Simulation summary

- amorphous SiO₂ with 4.1 OH/nm², dimethylbis(methylcyclopentadienyl)hafnium adsorbed, surface cell area 1.45 nm², p = 10 Pa: transition-state theory on r2SCAN+rVV10 (remark: not checked against measurements; one patch of a glass that a learned potential made; the slab has a lower form) log10 of the equilibrium fractional coverage by the intact molecule at 250 °C, ignoring reactions -4.3
- chlorinated monoclinic HfO2(-111), with 9.2 Cl per nm², reaction Hf(acac)* + Cl* + Hacac(g) → Hf(acac)2* + HCl(g) at a top Hf atom (originally bonded to 4 O and 3 Cl), 1.31 nm² cell: rev-vdW-DF2//r2SCAN+rVV10 (remark: not checked against measurements; includes the strain of a crowded layer; may include a rearrangement of the surface) reaction energy for uptake of the ligand -0.17 eV
- intermetallic ZrAl [Cmcm, #63], Al on Zr's site paired with one Zr vacancy: r²SCAN (remark: not checked against measurements; its lowest form is Al vacancy plus 2 × Al on Zr's site; uses lower magnetic states in which it wasn't relaxed) pressure derivative of the migration enthalpy, ∂H_m/∂p, for hops along c 7.1 Å³, harmonic TST attempt frequency (Vineyard) for hops along c 3.6 THz, unstable-mode frequency (magnitude) at the saddle point for diffusion along [001] 2.1 THz
- B at the Σ = 9 (221)[11̄0] symmetric tilt grain boundary in fcc Cu, 1.3 solute atoms/nm²: GGA-PBEsol (remark: the same calculation in r2SCAN missed its lab check) energy change on moving the solute from its most stable bulk Cu site to the most stable segregation site (negative if bound) -1.43 eV
- amorphous Si₃N₄ with surface densities of 4.3 NH₂ and 4.3 NH per nm², MoO2Cl2 adsorbed on a full inhibitor layer of CF3C2H4SH (bound by CF3C2H4SH + NH2* → C3H4SF3* + NH3; 3.4 per nm²), surface cell area 1.16 nm², p = 10 Pa: transition-state theory on optB88-vdW//r2SCAN+rVV10 (remark: not checked against measurements; one patch of a glass that a learned potential made; the slab has a lower form; with estimated vibrations) log10 of the equilibrium fractional coverage by the intact molecule at 400 °C, ignoring reactions -8.5
- amorphous InGaZnO4, O atom (neighbours Zn at 1.95 Å (which has 4 O), Zn at 1.97 Å (4 O), In at 2.14 Å (6 O), In at 2.28 Å (6 O)), defect-free, quenched sample 2: r2SCAN ΔSCF (remark: not checked against measurements; a learned potential made the glass) O 1s core-level binding energy shift relative to the O average in the defect-free film -0.42 eV
- pristine Ru(0001), reaction [C2H5S]* + HfCl4 → Cl* + [C2H5S]HfCl3 at a full inhibitor layer of diethyl sulfide (bound by Et2S → C2H5S* + C2H5*; 2.5 per nm²), surface cell area 1.57 nm²: r2SCAN+rVV10 (remark: not checked against measurements; from a constrained structure, not a true saddle; the products lie above the transition state) TS energy relative to separated reactants 0.37 eV
- V_Si near the interface of 4H-SiC with SiO₂ on both polar c-plane faces, SiO₂ on Si-face 4H-SiC(0001), interface 1, 5.8 Å deep in the 4H-SiC, site with 4 C neighbours: HSE (remark: one site in one model; the defect moves or rebonds away from this site; this method missed its lab check) Franck–Condon level for +2 → +1 above the valence band top of 4H-SiC 1.70 eV, ionic relaxation energy in charge state +1 after a vertical transition from charge state +2 0.35 eV, Franck–Condon level for +1 → +2 above the valence band top of 4H-SiC 0.99 eV, ionic relaxation energy in charge state +2 after a vertical transition from charge state +1 0.36 eV, ΔQ (+2/+1) 0.8 amu^½ Å
- ZnCl adsorbed on Mo(110): RPBE//rev-vdW-DF2 (remark: the same calculation in rev-vdW-DF2 missed its lab check; some starts fell apart, so it may be short-lived) energy of formation from Zn(s), HCl(g) and H₂(g) -1.50 eV
- gaseous GaH2(NHMe), name: dihydrido(methylamido)gallium: ωB97X-D3(BJ) center-to-ligand Ga-H separation 1.559 Å, R_Ga–N 1.813 Å, angle subtended at Ga by two H atoms 127 °, smallest angle subtended at gallium by its hydrogen and nitrogen neighbours 116 °, maximum H-Ga-N angle 117 °
- 4H-SiC [P6₃mc, #186], Cu(C) center, 4H, C(k) site, q = +3, off-center Cu, no phonon-carrier scattering, n_def = 1×10²⁰ cm⁻³, BTE-RTA at 300 K: HSE06 (partly with r2SCAN force constants) + T-matrix and Boltzmann transport (remark: the same calculation in r2SCAN missed its lab check on dopants that give free carriers; the defect's scattering is probably a little low; may not be converged in the phonon mesh; from a small supercell, whose images affect the defect strongly) cut-off frequency below which phonon modes account for 50% of the lattice heat conduction 2.4 THz, MFP at the 50% point of the phonon thermal conductivity accumulation function 410 nm
- amorphous In-Ga-Zn oxide (In:Ga:Zn = 1:2:1), O atom (bonded to 3 Ga at 1.85 to 1.90 Å) (the lower in coupling of 2 such), defect-free, quenched sample 4: r2SCAN with semicore states (remark: such values missed their lab check; a learned potential made the glass) ¹⁷O quadrupole coupling constant (C_Q) 5.24 MHz
- gas-phase dissociative ionization e⁻ + Zr(CH2Ph)Cl3 → Zr(CH2Ph)Cl2⁺ (rearranged) + Cl + 2 e⁻: r2SCAN-D4//ωB97X-D3(BJ) (remark: not checked against measurements) E_th (thermochemical, 0 K) 10.74 eV
- gaseous Ir(EtCp)(cod), name: (1,5-cyclooctadiene)(ethylcyclopentadienyl)iridium: r2SCAN-D4//ωB97X-D3(BJ) (remark: not checked against measurements; the ion is at best metastable) electron affinity (adiabatic) -0.53 eV, vertical detachment energy of the anion 0.37 eV
- gas-phase reaction Pb(NMe2)4 → PbH(NMe2)3 + MeN=CH2: ωB97M(2)//PBE0-D3(BJ) (remark: not checked against measurements) enthalpy of activation, ΔH‡, at T = 298 K for one step 162.3 kJ/mol
- Ir [Fm3̄m, #225], free-standing 1.11 nm thick (111) film, 5-atomic-layer-thick film: RPBE on rescaled r2SCAN geometries (remark: not checked against measurements) per-atom excess energy E_exc vs. bulk (0 K) 0.340 eV atom⁻¹, excess energy normalized by the nominal surface area at 0 K 2.08 J/m^2
- intermediate of the gas-phase reaction Hf(CH3O)3Cp + HOSiH2OSiH2OH → Hf(OSiH2OSiH2OH)(CH3O)2Cp + CH3OH, singlet, whose only reacting bonds are the old Hf-O and the old H-O and the new Hf-O and the new H-O, off the path; path: direct proton transfer from the second OH; second reactant: a molecular model of a pair of neighbouring silanols; surface modeled: silica: ωB97X-D3(BJ) entropy relative to the separated reactants at 298 K and 1 bar -252.0 J/(mol K), r(Hf–O) for the extra bond linking the two reactants 2.06 Å, Mayer bond order of the additional Hf–O bond between the two reactants 0.72, sum of Hirshfeld charges on the atoms of the first reactant 0.12 e
- host-network oxygen near the interface of a-InGaZnO₄ covered by a-HfO₂, 0.1 Å into the amorphous InGaZnO4 from interface 2, total charge +1, reaction: O-H → H on another O, sought towards the channel's middle: HSE (remark: one path at one site in one model; not checked against measurements) barrier for the forward reaction 0.93 eV, E_a,rev 0.97 eV, energy of the final state relative to the initial state -0.04 eV
- Si(100)-(2×1):H with H–Si–Si–H dimers, O atom (in C5H9O2; bonded to H and C; donating an H bond to O) of reacted acetylacetone (enol) (turned into C5H9O2 (with H from the slab, on Si)), coverage = 0.85/nm2: r2SCAN ΔSCF on r2SCAN+rVV10 geometries (remark: not checked against measurements; other products may be lower) core-level O 1s binding-energy shift (relative to O bonded to H and C in gaseous Hacac) -1.33 eV, initial-state part of the O 1s shift (relative to O bonded to H and C in gaseous Hacac) -0.26 eV, final-state (screening) part of the O 1s shift (relative to O bonded to H and C in gaseous Hacac) -1.07 eV
- the gas-phase dissociative ionization e⁻ + SiMe3Cl → SiMe3⁺ + Cl + 2 e⁻: ωB97M-V//ωB97X-D3(BJ) (remark: not checked against measurements) E_th (thermochemical, 0 K) 11.20 eV
- non-crystalline In–Ga–Zn oxide with [In]:[Ga]:[Zn] = 1:3:2, Ga atom (bonded to 4 O at 1.81 to 1.92 Å), defect-free, melt-quenched sample 7: LAK on r2SCAN geometries (remark: such values missed their lab check; a learned potential made the glass) NQCC C_Q for Ga-71 19.5 MHz